Simulation summary

HSE run on Ti3Mo2(0001) surface in R-3m, no. 166, 18.3 Å film finished: work function = 3.61 eV
r²SCAN run on disodium tetraselenide in I-42d, no. 122, tellurium-for-selenium substitution (4-fold site), 1 in 32 finished: lattice constant a = 10.31 Å, lattice constant c = 12.14 Å, mean distance from the doped site to its nearest neighbour = 2.618 Å, change in volume per atom = 0.935 %
GGA-PBEsol run on BaScP2O8 in P-3m1, no. 164, neutral missing oxygen atom (3-fold site), 36-atom cell, from the pure elements finished: formation energy = 0.76 eV
HSE run on CaCuAs in P-6m2, neutral As vacancy, 24-atom cell finished: density of states within about 0.4 eV of the Fermi level = 0.213 states/eV per atom
r²SCAN run on Ti3MnRh4 in P4/mmm, neutral Ti vacancy (next to 8 Rh and 6 Ti), 32-atom cell, from the pure elements (remark: not the ground state; doubtful: it includes the strain energy of another functional's geometry) finished: formation energy = 1.30 eV
HSE run on Ru2RhCoAl4 in R3m, Cu substituting for Ru (8-fold site), 1 in 8 (remark: doubtful: the cells may be in different spin or electronic states, so their differences needn't come from the stated change) finished: density of states within about 0.4 eV of the Fermi level = 0.157 states/eV per atom
GGA-PBEsol run on Fe6AlGaSi4 in P6/mmm, no. 191 finished: elastic Debye temperature = 598.7 K
PET-OMAD-S (machine-learned potential) run on MgLaZnIn in F-43m, no. 216, mercury-for-zinc substitution, 1 in 8 finished: substitution energy = -0.60 eV
r²SCAN run on L12 FePd3 in Pm-3m finished: density of states within about 0.4 eV of the Fermi level = 0.704 states/eV per atom, spin polarisation near the Fermi level = -47.49 %, largest spin moment on one atom = 3.586 μB [experimental value: ordered moment = 3.1 μB (ordered, for Fe)]
PET-OMat-S (machine-learned potential) run on Cs2RbK2CuSb2 in R-3m, no. 166, neutral cesium on the potassium site, 32-atom cell, from the pure elements finished: formation energy = 0.17 eV
r²SCAN run on Ba8Sb4OH2 in I4/mmm, no. 139, neutral missing barium atom (next to 4 H), 30-atom cell (remark: doubtful: the moment doesn't fit the electron count, so bands are partly filled on this k-mesh) finished: calculated widest gap near the Fermi level = 0.765 eV, calculated gap between filled and empty levels = 0.000 eV
HSE run on WNi3 in Pm-3n, no. 223 finished: formation energy = 0.05 eV per atom
SevenNet-l3i5 (machine-learned potential) run on Cs2AlH4F in P4/mmm finished: shear modulus (Hill average) = 9.98 GPa, Young's modulus (Hill average) = 24.35 GPa, elastic constant C11 = 21.13 GPa, elastic constant C12 = 1.32 GPa, elastic constant C13 = 12.95 GPa, elastic constant C33 = 63.66 GPa
PBEsol+DMFT run on rock-salt CrN in Fm-3m (remark: not the ground state) finished: largest lasting moment of a d shell in the paramagnet = 2.642 μB, largest instantaneous moment of a d shell = 2.898 μB
GGA-PBEsol run on ScInN2 in Pmc2_1, no. 26, neutral missing nitrogen atom (site 2 of 2), 32-atom cell (remark: doubtful: the moment doesn't fit the electron count, so bands are partly filled on this k-mesh) finished: net spin moment of the cell = 0.630 μB, largest spin moment on one atom = 0.035 μB
r²SCAN run on SrIn5(11-20) surface in P6/mmm, no. 191, 10.3 Å film finished: surface energy = 0.53 J/m²